First-principles data

HSE06 on r2SCAN geometries gives an O atom (bonded to 1 In, 2 Ga and 1 Zn; 3.45 Å from the defect) at interstitial H (charge +1; as a hydroxyl; nearest metals Zn at 2.2 Å, Zn at 2.4 Å, Zn at 2.7 Å, In at 2.7 Å and In at 2.9 Å) in InGaZnO4 with an amorphous structure (remark: such values missed their lab check; a learned potential made the glass) a ¹⁷O quadrupole coupling constant (C_Q) of -2.94 MHz.